Computed values

## CuInSnTe4 (I-4)
evGW0@r²SCAN results
computed E_g (direct): 1.066 eV

## In2ScY5O2 (Amm2, orthorhombic)
MACE-MPA-0 (machine-learned potential) results
G_VRH: 37.10 GPa
VRH-averaged elastic modulus E: 93.90 GPa
VRH Poisson's ratio: 0.265
polycrystalline longitudinal elastic wave velocity v_l: 4.531 km/s
shear sound speed (polycrystalline): 2.560 km/s
Debye temperature (elastic): 302.4 K